amorphous In-Ga oxide (In:Ga = 2:1), In atom (neighbours O at 2.24, 2.24, 2.26, 2.28, 2.31 and 2.36 Å; H at 1.91 Å; nearest metal Ga at 3.33 Å; 1.91 Å from the defect) at an O vacancy holding one H (charge +1; as H on metal; the missing O was bonded to 4 In; nearest metals In at 2.0 Å, In at 2.3 Å, In at 2.4 Å, In at 2.5 Å and In at 3.3 Å) by LAK on r²SCAN geometries (remark: such values missed their lab check, which had only other elements; a learned potential made the glass; includes a lasting rearrangement of the glass; the sign means little, as η is near 1) → QCC C_Q for In-115 -125 MHz, quadrupolar asymmetry parameter ηQ 0.88
diffusion of Re along the coincidence interface between Rh(111) and Ti-terminated TiN(111), 16:13 coincidence cell, rotation angle 13.9°, TiN strained by -0.4% and -0.4% by DFT (PBEsol) (remark: the same calculation in r2SCAN missed its lab check; an idealized interface; metastable, as the host can rebuild around the defect; not relaxed in its magnetic state) → energy of the Re–vacancy complex on Rh sites above the most stable Re configuration there 1.47 eV
gaseous Si(iPr)F2, name: difluoro(isopropyl)silicon by G0W0@ωB97X-D3(BJ)//ωB97X-D3(BJ) (remark: not checked against measurements) → binding energy of occupied level 1 counted down from the HOMO, degenerate levels counted once 8.9 eV, binding energy of occupied level 2 counted down from the HOMO, degenerate levels counted once 11.5 eV, binding energy of occupied level 3 counted down from the HOMO, degenerate levels counted once 12.1 eV, binding energy of occupied level 4 counted down from the HOMO, degenerate levels counted once 12.8 eV, binding energy of occupied level 5 counted down from the HOMO, degenerate levels counted once 14.2 eV, binding energy of occupied level 6 counted down from the HOMO, degenerate levels counted once 14.6 eV
cluster of 2 Nb atoms on the clean (100) surface of distorted cubic TaN, lowest-energy structure found, unreacted with the surface by DFT (PBEsol) (remark: the same calculation in r2SCAN+rVV10 missed its lab check; a soft, vacancy-free slab, unlike the real crystal) → energy per atom relative to the bulk metal 1.72 eV
amorphous Zr2Al2O7, one Ne atom, at one cell's lowest site, centred 2.04 Å from the nearest atom of the undisturbed glass, closest contact Ne to O 2.46 Å by rev-vdW-DF2 on r²SCAN+rVV10 geometries (remark: not checked against measurements; a learned potential made the glass; bonds of the glass change) → dissolution energy (referenced to the free gas, negative if favorable) 1.17 eV
oxygen vacancy near the interface between amorphous Al2O3 and ZnO(11-20), 2.1 Å into the amorphous Al2O3 from interface 1, total charge +2, reaction: H in the O vacancy + H on a nearby anion → the vacancy + H2 by HISS (remark: one path at one site in one model; only one step of a longer route, starting from an intermediate; the reactants have a lower arrangement; not checked against measurements) → barrier for the forward reaction 0.23 eV, energy change of the reaction (products minus reactants) -0.27 eV
the aqueous oxidation of the Si-Si bond of Si(OH)3-Si(GeH3)3 (a cluster model of SiGe) by H2O2, 3 further explicit waters, etchant at 1 mol/L, multistep oxidation by LC-ωPBE-D3(BJ)/SMD//B3LYP-D4 (remark: this method missed its lab check) → Gibbs free energy of activation ΔG‡ at 25 °C for the greatest climb from the reactants or any previously reached minimum 118.7 kJ mol⁻¹, decadic logarithm of the Eyring–Polanyi rate per bond in s⁻¹ at 25 °C with etchant at 1 mol dm⁻³ -8.0
ZrO2/SiO2/Si(001), Si atom (bonded to 4 Si at 2.37 to 2.40 Å; 6.7 Å from the defect's centre; 1.6 Å into the Si from the Si/SiO2 interface at the channel's upper face) at interstitial H (charge -1; 2.7 Å into the amorphous SiO2 from the SiO2/ZrO2 interface nearest the channel's upper face) in a stack by PBEsol ΔSCF on HSE06 geometries (remark: atoms' shifts narrowly missed their lab check; one small model of the interface; the frozen core made Si's shifts 12% too large in test molecules) → Si 2p core-level shift relative to the same atom in the defect-free structure -0.01 eV, initial-state contribution to the Si 2p core-level shift relative to the same atom without the defect -0.01 eV, final-state term of ΔEB(Si 2p) relative to the same atom in the defect-free model 0.00 eV
the intermediate in the aqueous cleavage of the Ge-O bond of Ge(OH)3-OSiH3 (a cluster model of SiGe's oxide) by OH⁻, 1 further explicit water, etchant at 1 mol/L, associative path; at this point: adduct by ωB97M-V/SMD//B3LYP-D4 → Ge–O(leaving group) Wiberg bond index 0.49, central Ge atomic charge (IAO) 1.71 e, IAO partial charge of the leaving oxygen atom -1.00 e
gas-phase reaction PtHCl(CO)2 + H2 → PtH2(CO)2 + HCl by ωB97M-V//ωB97X-D3(BJ) → Eckart tunnelling factor κ at 100 °C for the highest TS 1.4, Eckart tunnelling factor κ at 200 °C for the highest TS 1.2, Eckart tunnelling factor κ at 300 °C for the highest TS 1.2, Eckart tunnelling factor κ at 400 °C for the highest TS 1.1
gaseous SbCl3(NMe3), name: trichloro(trimethylamine)antimony by binary-encounter-Bethe (BEB) theory on G0W0 levels//ωB97X-D3(BJ) (remark: not checked against measurements) → electron kinetic energy at the ionisation cross-section peak (E_peak) 68 eV
Ru2Al3 (I4/mmm), bound S–vacancy pair, with the vacancy on the Ru site,, S with 4 Ru and 5 Al neighbors, one Al leaving its site to form the antisite Al_Ru by PBEsol on rescaled r²SCAN geometries (remark: not checked against measurements) → interstitial S–vacancy binding energy without zero-point correction (positive = attractive) 3.33 eV, S–vacancy binding energy (relative to interstitial S, positive for attraction, with r2SCAN ZPE correction) 3.35 eV
Ar at the Σ3 (111)[1-10] symmetric tilt grain boundary in bcc Mo, one solute atom per 0.69 nm² by DFT (PBEsol) (remark: only its sign in r2SCAN was checked against measurements) → change in ideal work of separation per segregant atom, Rice-Wang thermodynamic model, segregant remaining at its as-fractured site (negative if embrittling) -4.44 eV
amorphous Ga-Zn mixed oxide with a molar Ga-to-Zn ratio of 2:1, O atom (bonded to 2 Ga and 1 Zn; 3.12 Å from the defect) at an O vacancy holding one H (charge +1; as H on metal; the missing O was bonded to 3 Ga; nearest metals Ga at 1.8 Å, Ga at 1.9 Å, Ga at 2.8 Å, Ga at 3.5 Å and Ga at 3.7 Å) by HSE06 on r²SCAN geometries (remark: such values missed their lab check; a learned potential made the glass; includes a lasting rearrangement of the glass) → ¹⁷O quadrupole coupling C_Q (eQV_zz/h) 6.06 MHz
AuAl2 (purple plague) (Fm-3m), free-standing wire, 1.16 nm across and running along [110],, 25-atom Al16Au9 repeat unit by DFT (r2SCAN) → average relaxation-induced bond strain with respect to the ideal as-cut geometry -1.2 %, maximum wire width measured from nucleus to nucleus 11.5 Å
hydroxylated monoclinic HfO2(-111), with 2.3 terminal OH and 2.3 bridging OH per nm², then modified (added HF: 0.8 per nm²), recoil ejection of F from the surface, kick along the outward normal to the F atom, which has 1 F-Hf bond to the surface and lies 0.16 Å below the highest atom, 1.31 nm² cell at 0 K by DFT (r2SCAN) → pre-recoil F–Hf bond distance between the kicked species and the surface 1.95 Å, net atomic charge from Bader analysis of the F atom about to be kicked -0.73 e, mean partial charge from Bader analysis on the hafnium attached to it before momentum transfer 2.69 e
gas-phase silyl group transfer between GeH4 and SiHCl3 producing GeH3SiCl3 and H2 by transition-state theory with Eckart tunneling on PBE0-D3(BJ)//ωB97X-D3(BJ) (remark: not checked against measurements) → log10(k∞/cm³ molecule⁻¹ s⁻¹) at 100 °C -47.9, log10(k∞/cm³ molecule⁻¹ s⁻¹) at 200 °C -40.7, log10(k∞/cm³ molecule⁻¹ s⁻¹) at 300 °C -35.9, log10(k∞/cm³ molecule⁻¹ s⁻¹) at 400 °C -32.5
C2H2* → CHC* + H* on D0₂₃-ZrAl3(110), Al-terminated by r²SCAN+rVV10//rev-vdW-DF2 (remark: not checked against measurements) → ΔE of reaction with adsorbates at infinite separation 0.99 eV
amorphous InGaZnO4 of low density (5.53 g/cm³), O atom (bonded to 2 Ga and 1 Zn; 3.47 Å from the defect) at an O vacancy with one H 2.2 Å away (charge -1; as H on metal; the missing O was bonded to 2 In and 1 Ga; the metals nearest to the vacant site are In at 1.4 Å, In at 1.9 Å, Ga at 2.9 Å, Zn at 3.0 Å and Ga at 3.1 Å) by LAK on r²SCAN geometries (remark: such values missed their lab check; a learned potential made the glass; it may ionize in a larger cell; metals trap two of the electrons, and in HSE06 such forms are almost never as stable as charge +1) → ¹⁷O quadrupole coupling C_Q (eQV_zz/h) -4.67 MHz
4H-silicon carbide (P63mc), C–S complex (C_Si–S_C), 4H polytype, charge +1, spin 1/2, on the hexagonal site of C and the quasi-cubic site of Si, about Cs symmetry, nucleus: C with 4 Si at 1.87 to 1.90 Å, 4.34 Å from the atom with the most spin, mean of 2 alike by r²SCAN on HSE06 geometries (remark: in a test radical the isotropic part was over 25% off the all-electron value) → isotropic ¹³C hyperfine coupling constant 16.4 MHz, dipolar part of the ¹³C hyperfine interaction, (A∥ − A_iso)/2 1.34 MHz
Al incorporated on the Si sublattice where C54-type TiSi2(001) coherently joins O-terminated low-quartz SiO2(0001), one solute per 0.59 nm² of interface, 1:1 surface-cell match, rotation angle 0.1°, SiO2 under -2.9% and -3.4% in-plane strain, a shortest, c longest by DFT (PBEsol) (remark: not checked against measurements; an idealized interface, with no sites tried inside the SiO2; the solute relaxes over 1 Å off that site) → minimum segregation energy over all sites, relative to a substitutional site in bulk TiSi2 (negative if bound) -1.70 eV
luzonite Ga3AlAs4 (P-43m), Er dopant on a Ga site (Er_Ga), chemically ordered alloy, elemental reservoirs (Δμi = 0 for all species) by r²SCAN with HSE06 band edges (remark: the guest's 4f shell is frozen; not checked against measurements) → E_form (EF at midgap) -0.50 eV, defect charge state q (EF at midgap) 0.00 e
amorphous In2O3, O atom (bonded to 3 In; to 4 In without the defect; 3.94 Å from the defect) at two interstitial H from a split H2 (charge 0; as one H on metal and a hydroxyl; the metals nearest to either H are In at 1.9 Å, In at 2.1 Å, In at 2.6 Å, In at 2.6 Å and In at 3.1 Å) by LAK on r²SCAN geometries (remark: such values missed their lab check; a learned potential made the glass; includes a lasting rearrangement of the glass) → ¹⁷O quadrupole coupling C_Q (eQV_zz/h) 4.65 MHz
CoH(PF3)4(ads) → CoH(PF3)3(ads) + PF3(ads) on CoSi2(111) (Si termination, Co precoverage 6.1 nm⁻²), lateral cell area: 1.49 nm² by harmonic transition-state theory on RPBE//rev-vdW-DF2 (remark: an adsorbed state may be short-lived; the program warned about an electronic state; no saddle, as the path falls straight to the products; may be too fast, as any rise to the separated fragments isn't counted; further bonds break past the saddle; the reactant is unbound in this method, so this means little) → log10 of the forward rate coefficient in s⁻¹ at 200 °C 1.5, log10 of the forward rate coefficient in s⁻¹ at 300 °C 3.1, log10 of the forward rate coefficient in s⁻¹ at 400 °C 4.2
hexagonal La2O3 (P-3m1), Co on La's site, charge 0, spin 2, about Cs symmetry, nucleus: La with 7 O at 2.36 to 2.73 Å, 3.9 Å from the atom with the most spin, mean of 2 alike by r²SCAN on HSE06 geometries → net spin within the atom's Voronoi cell 0.005 electrons
an N vacancy with added 2 H near the interface of Si3N4 on the polar faces of GaN, 6.0 Å into the GaN from interface 2, the N face, (000-1), of GaN against Si3N4 by HISS (remark: one site in one model; its depth differs with its charge; the same calculation in HSE06 missed its lab check) → defect transition level (+3/+1) above EV of GaN 2.14 eV
rock-salt magnesium oxide, Fe dopant on a Mg site (Fe_Mg), charge +2, spin 2, about D4h symmetry, nucleus: Mg with 6 O at 2.06 to 2.14 Å, 3.01 Å from the atom with the most spin, mean of 4 alike by hybrid DFT (HSE06) → CQ(²⁵Mg) -2.39 MHz, electric field gradient asymmetry parameter 0.57, net spin within the atom's Voronoi cell 0.002 electrons, s-orbital spin population in the atom's PAW sphere 0.001 electrons
1,3-CHD(ads) on Pt(111), chd: 1,3-cyclohexadiene by detailed balance with unit sticking on r²SCAN+rVV10//rev-vdW-DF2 (remark: the same calculation in rev-vdW-DF2 missed its lab check on binding energies) → log10(k_des/s⁻¹) at 200 °C -11.9, log10(k_des/s⁻¹) at 300 °C -6.6, log10(k_des/s⁻¹) at 400 °C -2.9
N diffusion in the Σ9 symmetric tilt grain boundary of fcc Rh with (221) boundary plane and [1-10] tilt axis by DFT (r2SCAN) (remark: this method missed its lab check) → Q along [1-10] (formation + migration) 0.67 eV, Q along [11-4] (formation + migration) 1.54 eV, change in diffusion activation energy from bulk to boundary (direction of lowest activation energy) -0.56 eV, segregation-corrected activation energy difference, Qgb + E_seg − Q_bulk (easiest direction) -1.65 eV
alpha-alumina, Tc dopant on an Al site (Tc_Al), charge +3, spin 1/2, about C1 symmetry, nucleus: O with 1 Tc at 1.85 Å and 3 Al at 1.93 to 2.13 Å, 1.85 Å from the atom with the most spin by DD-PBE0 on HSE06 geometries → isotropic part of the ¹⁷O hyperfine tensor -7.71 MHz, uniaxial hyperfine constant b of the oxygen-17 nucleus (A∥ = a + 2b) -19.2 MHz, net spin within the atom's Voronoi cell 0.100 electrons
Mo3Si (trimolybdenum silicide) (Pm-3n), bound S–vacancy pair, with the vacancy on the Si site,, vacancy creation plus S insertion beside 12 Mo, H2S dissociating to supply S and give off H2, removed Si at the pure element's chemical potential by DFT (r2SCAN) (remark: not checked against measurements) → E_sol (no ZPE) 2.74 eV, zero-point-corrected energy of solution ΔE_sol 2.64 eV
α-germanium, C–S complex (C_Ge–S_Ge), at the measured lattice, charge +1, C3v symmetry, local vibrational mode: the highest of 2, 2-fold degenerate by DFT (r2SCAN) → Δω_harm (¹²C→¹³C at defect C) -22.6 cm^-1